Calculated properties

Formula  Symmetry  Case  Theory  Remark  Result
AbC BcA-stacked parallel PtSe₂-on-ZrS₂ heterobilayer  -  sites lettered from the bottom, anions in capitals, strained to a common lattice  r²SCAN+rVV10  not checked against measurements  ΔE_stack vs. AbC AbC 16.05 meV per unit cell; van der Waals gap (distance between facing atomic planes) 3.135 Å; ΔV (top vacuum − bottom vacuum) 59.1 mV; interlayer C-mode frequency (rigid-layer approximation) 13.9 cm⁻¹; layer-breathing mode (LBM) frequency for rigid layers 31.7 cm⁻¹; electron transfer from the bottom layer to the top layer -1.71 ×10¹² cm⁻²
fragmentation of the adsorbed aluminum amidinate Al(Me-amd)(C₂H₅) into Al(Me-amd)* + C₂H₅* on NiAl(110) terminated by a layer of aluminum and nickel atoms  -  Me-amd: N,N'-dimethylacetamidinate  r²SCAN+rVV10//rev-vdW-DF2  the same calculation in rev-vdW-DF2 missed its lab check  forward activation barrier from the adsorbed reactant 0.86 eV
the gas-phase dissociative electron attachment e⁻ + GeMe3(OSiH3) → GeMe3⁻ + SiH3O  -  -  PBE0-D3(BJ)//ωB97X-D3(BJ)  not checked against measurements  thermochemical threshold at 0 K 3.53 eV
gaseous Ru(OAc)2  -  name: bis(acetato)ruthenium  binary-encounter-Bethe (BEB) theory on Hartree-Fock orbitals with an ωB97M-V threshold  not checked against measurements; Hartree-Fock's electronic state may differ from DFT's  70 eV total electron ionisation (EI) cross-section 17.7 Å²; 100 eV total electron ionisation (EI) cross-section 18.1 Å²; 200 eV total electron ionisation (EI) cross-section 15.4 Å²; 500 eV total electron ionisation (EI) cross-section 9.58 Å²; 1000 eV total electron ionisation (EI) cross-section 5.94 Å²
Si  #227  in biaxial tension in (111), equal strains in the plane, free along its normal  DFT (r2SCAN)  not checked against measurements  biaxial σ_ideal (true stress, first peak) 18.7 GPa; in-plane equibiaxial strain ΔL/L0 at the stress peak 18 %; σ_ideal/M_biaxial 0.080
non-crystalline In–Ga–Zn oxide with [In]:[Ga]:[Zn] = 4:2:3  -  O atom (bonded to 2 In and 1 Zn at 1.88 to 2.14 Å), defect-free, quenched sample 5  LAK on r²SCAN geometries  such values missed their lab check; a learned potential made the glass  C_Q(¹⁷O) 4.48 MHz
Ge (Fd-3m) with As on 3.12% of the Ge sites (1.4×10²¹ cm⁻³)  -  periodic array of neutral dopants, at the undoped r2SCAN lattice, no spin-orbit coupling, conduction band edge taken at L  DFT (r2SCAN)  the same calculation in HSE06 missed its lab check; the band edge that is followed isn't the host's outermost in this method  theoretical doping-induced band gap change between the host-like band edges -0.027 eV
gas-phase reaction of Co(CO)₃ with SiH₂Cl₂ giving the oxidative-addition product CoH(SiHCl₂)(CO)₃  -  -  ωB97X-D3(BJ)  -  Co Hirshfeld charge (first reactant) 0.06 e; internuclear distance of the reacting Si–H bond in the second reactant 1.47 Å; Mayer bond order of the reacting Si-H bond in the second reactant 0.94; charge on the silicon centre in the second reactant by Hirshfeld partitioning 0.35 e
amorphous InGaZnO₄ surface at a coverage of 6.9 OH per nm²  -  Mo atom (in F6Mo; bonded to 6 F, and to O of the surface) of reacted MoF6 (turned into F6MoO (with O from the slab, on In and Zn)), coverage 0.86 per nm²  r²SCAN on r²SCAN+rVV10 geometries  one small patch, and a learned potential made the glass; the surface is metastable, as it has a lower form; other products may be lower  Bader charge on Mo in the ground state 3.00 e
[Hf(OH)₄(H₂O)₂](aq) + C₂H₄O₂(aq) = [Hf(C₂H₃O₂)(OH)₃(H₂O)₂](aq) + H₂O  -  ligand, in any protonation state: acetate  r²SCAN-D4/SMD//B3LYP-D4 with no outer waters  not checked against measurements, and ωB97M-V/SMD's mean absolute error on binding constants is 8.1 log units  log10 equilibrium constant (25 °C) 5.8
dried non-crystalline SiO₂ featuring exposed, strained Si sites and free OH groups at an areal density of 1.4 nm⁻²  -  reaction PH2(tBu) → PH(tBu)* + H* (opening one of the surface's Si-O bonds; PH2(tBu) = (tert-butyl)phosphine), 1.45 nm² cell, gas at 10 Pa  transition-state theory on r²SCAN+rVV10  this method missed its lab check on sticking probabilities; one patch of a glass that a learned potential made; the slab has a lower form; with estimated vibrations  log10(ν / s⁻¹) of the reaction out of the adsorbed state at 250 °C 13.1; log10[k(250 °C)/s⁻¹] for the adsorbed precursor state reacting 1.7
gas-phase dissociative electron attachment e⁻ + Sb(SiMe3)2 → Sb(SiMe3) + SiMe3⁻  -  -  PBE0-D3(BJ)//ωB97X-D3(BJ)  not checked against measurements  thermochemical threshold at 0 K 1.80 eV
gaseous CH2CHO  -  name: vinoxy radical  binary-encounter-Bethe (BEB) theory on Hartree-Fock orbitals with an ωB97M-V threshold  not checked against measurements  electron impact energy at maximum σ_ion 86 eV
zinc-blende InP  F-43m  Bi on P's site, neutral, 1e20 defects/cm³, 300 K, relaxation-time approximation  r²SCAN + T-matrix and Boltzmann transport  this method missed its lab check  vibrational frequency below which modes carry 50% of the phonon heat flux 1.6 THz; phonon MFP at 50% thermal conductivity accumulation 210 nm
Ti(CH3CH(CH3)OH)(CH3CH(CH3)O)N adsorbed on N/Ti-terminated TiN(100)  -  -  rev-vdW-DF2  -  Bader charge on the adsorbate (net) -0.24 e; ΔWF on adsorption, 1.34 nm² per adsorbate -0.43 eV; harmonic ν_max of the adsorbate 3020 cm⁻¹
the aqueous equilibrium [Ti(OH)4(H2O)2] + CH2O2 ⇌ [TiO(CHO2)(OH)(H2O)3] + H2O  -  ligand, in any protonation state: formate  LC-ωPBE-D3(BJ)/SMD//B3LYP-D4 with no outer waters  not checked against measurements, and ωB97M-V/SMD's mean absolute error on binding constants is 8.1 log units  log10 equilibrium constant (25 °C) 4.3
bare W(110) surface  -  reaction Ru(EtCp)2 → C14H17Ru* + H* (by C-H scission; Ru(EtCp)2 = bis(ethylcyclopentadienyl)ruthenium) at a full inhibitor layer of (dimethylamino)trimethylsilane (bound by SiMe3(NMe2) → SiC5H14N* + ½ H2; 2.0 per nm²), 1.48 nm² cell, gas at 10 Pa  transition-state theory on optB88-vdW//r²SCAN+rVV10  not checked against measurements; assumes that the H is carried off; the inhibitors move aside, over an unknown barrier; with estimated vibrations  log10 of the net rate per site in s⁻¹ at 150 °C, for this reaction in the absence of competing ones -8.6; log10 of the net rate per site in s⁻¹ at 250 °C, for this reaction in the absence of competing ones -7.3; log10 of the net rate per site in s⁻¹ at 350 °C, for this reaction in the absence of competing ones -6.4
non-crystalline In–Ga–Zn oxide with [In]:[Ga]:[Zn] = 3:1:1  -  Ga atom (bonded to 4 O; 3.45 Å from the defect) at interstitial H (charge +1; as a hydroxyl; nearest metals In at 2.4 Å, In at 2.5 Å, In at 2.6 Å, Ga at 3.1 Å and In at 3.1 Å)  DFT (r2SCAN)  such values missed their lab check; a learned potential made the glass  ⁷¹Ga C_Q -13.0 MHz; η (EFG) 0.55
IrAl  #221  N interstitial migration, under 1 bar of N2, as if the solution stayed dilute and no compound formed  PBEsol + harmonic transition-state theory on rescaled r²SCAN geometries and vibrations  not checked against measurements; the real crystal is probably full of vacancies, unlike this ideal one  common logarithm of the permeability coefficient in atoms per metre per second at 100 °C -29.3; common logarithm of the permeability coefficient in atoms per metre per second at 400 °C -8.0; common logarithm of the permeability coefficient in atoms per metre per second at 800 °C 1.9
amorphous Ga-Zn mixed oxide with a molar Ga-to-Zn ratio of 1:1  -  O atom (bonded to 2 Ga and 1 Zn; 3.11 Å from the defect) at interstitial H (charge -1; as H on metal; nearest metals Ga at 1.6 Å, Zn at 2.4 Å, Ga at 3.0 Å, Ga at 3.2 Å and Zn at 3.3 Å)  DFT (r2SCAN)  not checked against measurements; a learned potential made the glass; usually not the lowest form at this charge; without the cell's charged background, about 0.2 eV higher per unit of positive charge; with the core hole its sign may differ  ΔEB(O 1s, initial state) with respect to the pristine-film O average -0.35 eV; initial-state O 1s core-level shift (CLS) from the same atom's binding energy in the pristine structure 0.03 eV
SiO2 on Si(001) under 1.5% biaxial tension  -  Si dangling bond (backed by three Si, a centre of the Pb family) (charge -1; 0.7 Å into the Si from the interface; nearest its centre are Si at 0.0 Å, Si at 2.3 Å and Si at 2.4 Å) in a stack  PBEsol on HSE06 geometries  atoms' shifts narrowly missed their lab check; one small model of the interface  defect-induced initial-state Si 2p CLS of a single atom at 0.0 Å from the centre of the defect -1.09 eV; defect-induced initial-state Si 2p CLS of a single atom at 2.3 Å from the centre of the defect -0.63 eV; defect-induced Si 2p core-level binding energy shift (initial-state approximation, mean of 2 atoms at 2.4 Å from the defect centre) -0.51 eV; defect-induced initial-state O 1s CLS of a single atom at 3.1 Å from the centre of the defect -0.57 eV; defect-induced initial-state O 1s CLS of a single atom at 3.5 Å from the centre of the defect -0.56 eV; defect-induced initial-state O 1s CLS of a single atom at 3.6 Å from the centre of the defect -0.34 eV
EtSH adsorbed on hydroxylated wurtzite ZnO(0001), with 5.6 bridging OH per nm²  -  coverage 0.92 per nm², reacted: split into C2H5S (on Zn) and H (on O), 1 S-H bond opened  RPBE-D3//r²SCAN+rVV10  not checked against measurements; the slab has an unscreened polarization field; other products may be lower  energy change on reactive adsorption of the gas-phase molecule (negative if exothermic) -1.99 eV
a-HfO₂ with a surface OH coverage of 6.7 per nm²  -  reaction [C5HF6O2]* + Hf(NMe2)4 → NMe2* + [C5HF6O2]Hf(NMe2)3* (Hf(NMe2)4 = tetrakis(dimethylamido)hafnium) at a full inhibitor layer of hexafluoroacetylacetone (enol) (bound by Hhfac + OH* → C5HO2F6* + H2O; 2.5 per nm²), 1.19 nm² cell  HSE06-D3(BJ)//r²SCAN+rVV10  not checked against measurements; from a constrained structure, not a true saddle; one patch of a glass that a learned potential made  ETS − E(separated reactants) 3.36 eV; Ea from the adsorbed state 3.94 eV
a-Al₂O₃ with a surface OH coverage of 7.2 per nm²  -  MoO2Cl2 adsorbed on a full inhibitor layer of (diethylamino)trimethylsilane (bound by SiMe3(NEt2) + H* → SiC3H9* + C4H11N; 2.7 per nm²), 1.11 nm² cell  transition-state theory on optB88-vdW//r²SCAN+rVV10  not checked against measurements; one patch of a glass that a learned potential made; the slab has a lower form; with estimated vibrations  lg(k_des/s⁻¹), molecular desorption, T = 250 °C 12.2